Simulation summary

| crystal | symmetry | case | functional | remark | E$_f$ [eV] |
|---|---|---|---|---|---|
| MgZnTe$_2$ | R3m, no. 160 | neutral Te-on-Zn antisite defect (Te$_{Zn}$) (site 2 of 2), 32-atom simulation cell, with respect to the elemental phases | PBEsol | - | 2.33 |
| Cd$_6$S$_3$Se$_2$Te | Cm, no. 8 | neutral Te self-interstitial (Te$_{i}$), 36-atom simulation cell, with respect to the elemental phases | PET-OMAD-S (machine-learned potential) | - | 1.87 |
| Ge-I | - | neutral Ge self-interstitial (Ge$_{i}$), 32-atom simulation cell, with respect to the elemental phases | r2SCAN+rVV10 | doubtful | 4.48 |
| cotunnite-type CaH$_2$ | - | neutral H monovacancy (V$_{H}$) (11-fold site), 24-atom simulation cell, Ca-rich chemical potentials | PBEsol | doubtful | 0.34 |